{"compound": "GaInNSb", "space_group": "P3m1, trigonal", "method": "revTPSS", "electronic density of states near the Fermi level (within about 0.2 eV) [states/eV per atom]": 0.195}
{"compound": "ZrCrN2", "space_group": "P-3m1", "method": "MS2", "remark": "not the ground state", "electronic density of states near the Fermi level (within about 0.2 eV) [states/eV per atom]": 0.226, "average vF [10⁵ m/s]": 5.343, "spin polarization near EF [%]": 19.06, "max. atomic spin moment ms [μ_B]": 2.439}
{"compound": "GaAlNAs", "space_group": "Pmc21", "method": "PBEsol", "electronic density of states near the Fermi level (within about 0.2 eV) [states/eV per atom]": 0.071}
{"compound": "BiSbTe4", "space_group": "P-6m2, hexagonal", "method": "PBE", "electronic density of states near the Fermi level (within about 0.2 eV) [states/eV per atom]": 0.710}
{"compound": "alpha-ThSi2-type strontium disilicide", "system": "-1.5% biaxial strain parallel to (110)", "method": "PBEsol", "electronic density of states near the Fermi level (within about 0.2 eV) [states/eV per atom]": 0.302}
{"compound": "H2CoO2", "space_group": "P-3m1", "system": "-1.5% biaxial strain in the (0001) plane, other dimensions held", "method": "rev-vdW-DF2", "remark": "doubtful: the average over energy may be far from the value at the Fermi level itself, and can even change the other way", "electronic density of states near the Fermi level (within about 0.2 eV) [states/eV per atom]": 0.843}
{"compound": "Cu2AgPt", "space_group": "R-3m, rhombohedral", "system": "+0.8% uniaxial deformation along [0001]", "method": "PBE", "electronic density of states near the Fermi level (within about 0.2 eV) [states/eV per atom]": 0.372, "stress along the uniaxial loading direction (positive for tension) [GPa]": 1.440}
{"compound": "Sn2CaSb2", "space_group": "I4/mmm, tetragonal", "system": "at p = 4 GPa", "method": "PBE+D3", "electronic density of states near the Fermi level (within about 0.2 eV) [states/eV per atom]": 0.462}
{"compound": "corundum-type titanium sesquioxide", "space_group": "R-3c, rhombohedral", "method": "WC", "remark": "doubtful", "electronic density of states near the Fermi level (within about 0.2 eV) [states/eV per atom]": 0.409}
{"compound": "SnCuO2", "space_group": "P4/nmm, tetragonal", "method": "PBE+D3(BJ)", "electronic density of states near the Fermi level (within about 0.2 eV) [states/eV per atom]": 0.390}
{"compound": "Pt2SnSe6", "space_group": "P-3m1, trigonal", "method": "PBE+D3(BJ)", "electronic density of states near the Fermi level (within about 0.2 eV) [states/eV per atom]": 0.171}
{"compound": "bcc tantalum metal", "method": "PBE", "electronic density of states near the Fermi level (within about 0.2 eV) [states/eV per atom]": 1.354, "average vF [10⁵ m/s]": 5.845}
{"compound": "SnIn2Ag3", "space_group": "P4/mmm, tetragonal", "system": "+2.25% uniaxial deformation along [100]", "method": "r2SCAN", "electronic density of states near the Fermi level (within about 0.2 eV) [states/eV per atom]": 0.351, "stress along the uniaxial loading direction (positive for tension) [GPa]": 0.949}
{"compound": "WTi", "space_group": "Cmmm, orthorhombic", "system": "+1.6% biaxial strain parallel to (010)", "method": "PBE+SOC", "electronic density of states near the Fermi level (within about 0.2 eV) [states/eV per atom]": 1.434, "average vF [10⁵ m/s]": 3.679}
{"compound": "AlAg", "space_group": "R-3m", "method": "PBE", "electronic density of states near the Fermi level (within about 0.2 eV) [states/eV per atom]": 0.343, "average vF [10⁵ m/s]": 9.434}
{"compound": "NbPF", "space_group": "Cmmm, orthorhombic", "method": "LDA", "electronic density of states near the Fermi level (within about 0.2 eV) [states/eV per atom]": 0.545}